Task: estimate the DFT (r2SCAN) result for beta-PbO [Pbcm].
Answer: bulk modulus K 20 GPa
When it is measured, the bulk modulus is 22.7 GPa (massicot, single crystal, isothermal, single-crystal XRD compression).

Task: estimate the DFT (r2SCAN) result for Ru3RhSb9Te3 [R3, #146].
Answer: bulk modulus K 98 GPa

Q: What does DFT (r2SCAN) give for Gd2AsO2 [P-1]?
A: The bulk modulus K is 73 GPa.

Task: estimate the DFT (PBEsol) result for CoGe2 (cobalt digermanide) [Fm-3m, #225].
Answer: bulk modulus K 142 GPa

Task: estimate the DFT (r2SCAN) result for Mg6Pd3Sn [Cmmm, #65].
Answer: bulk modulus K 66 GPa

Q: What does r2SCAN+rVV10 give for K3BaBi4O12 [Im-3m]?
A: The bulk modulus K is 124 GPa.

Task: estimate the DFT (r2SCAN) result for MnFeNi8 [P4/m, #83].
Answer: bulk modulus K 198 GPa

Task: estimate the DFT (r2SCAN) result for VP2 (vanadium diphosphide) [C2/m, #12].
Answer: bulk modulus K 160 GPa

Task: estimate the DFT (r2SCAN) result for Li2NiGa3 [P-3m1, #164].
Answer: bulk modulus K 75 GPa

Q: What does r2SCAN+rVV10 give for ordered Na0.5Li1.5AgSb [P-4m2, #115]?
A: The bulk modulus K is 50 GPa.

Task: estimate the DFT (r2SCAN) result for BaRh3Ga2 [P6/mmm].
Answer: bulk modulus K 126 GPa

Q: What does r2SCAN+rVV10 give for Cu2AuTaTe4 [Pma2, #28]?
A: The bulk modulus K is 36 GPa.

Task: estimate the DFT (r2SCAN) result for Pd2I3Br [P-1].
Answer: bulk modulus K 10 GPa

Q: What does r2SCAN+rVV10 give for Y2Ge2O7 [C2/m]?
A: The bulk modulus K is 132 GPa.

Q: What does DFT (r2SCAN) give for DyLuNi3P3O [P4/nmm]?
A: The bulk modulus K is 133 GPa.

Task: estimate the DFT (r2SCAN) result for HfTa2Fe3Sb3 [Imm2, #44].
Answer: bulk modulus K 162 GPa